Calculated properties

| Compound | Symmetry | Method | Result |
|---|---|---|---|
| MnTi5(PO4)6 | P1 | r2SCAN+U | electron density-of-states effective mass 18 m0; Nc at room temperature 2e+21 cm^-3; energy of the next same-spin conduction band above the lowest conduction band 0.25 eV; hole density-of-states effective mass 17 m0; Nv at room temperature 1.8e+21 cm^-3; separation of the two highest valence bands in the VBM spin channel 0.13 eV |
| LaRh2B2 | I4/mmm | r2SCAN | maximum ρλ over the transport axes 22.7 ×10⁻¹⁶ Ω m² |
| La2InBi5 | Cmmm | r2SCAN+rVV10 | incompressibility 57 GPa |
| Cs2Pd2UTe4 | C2/m | r2SCAN+rVV10 | average volume of cesium atoms by Bader partitioning 37.7 Å3; average volume of palladium atoms by Bader partitioning 21.6 Å3; average volume of uranium atoms by Bader partitioning 21.9 Å3; average volume of tellurium atoms by Bader partitioning 38.3 Å3 |
| tetragonal K2ScAlO4 | I-4, #82 | r2SCAN | atomic volume 16.0 Å3/atom |
| hexagonal Ca3Ni8In4 | P6_3mc, #186 | r2SCAN | maximum ρλ over the transport axes 36.1 ×10⁻¹⁶ Ω m² |
| cubic Rb3BiSe3 | P2_13, #198 | r2SCAN+rVV10 | average volume of rubidium atoms by Bader partitioning 29.1 Å3; average volume of bismuth atoms by Bader partitioning 35.2 Å3; average volume of selenium atoms by Bader partitioning 44.5 Å3 |
| monoclinic La2Cu2Al | C2/c, #15 | r2SCAN | principal component of the electric field gradient at the lanthanum site 8.92 ×10²¹ V/m²; η of the EFG at La 0.81; abs(CQ) for La 44.4 MHz; highest zero-field quadrupole resonance frequency of the La nuclei 8.85 MHz; principal component of the electric field gradient at the copper site 6.88 ×10²¹ V/m²; η of the EFG at Cu 0.24 |